Simulation summary

compound & functional & remark & energy of the substitutional Se above the most stable state of Se there [eV] & energy of the pair of substitutional Se and a vacancy on Ag sites above the most stable state of Se there [eV] \\
\hline
Se diffusion in bulk fcc Ag & PBEsol & the same calculation in r2SCAN missed its lab check & 0.00 & 0.76 \\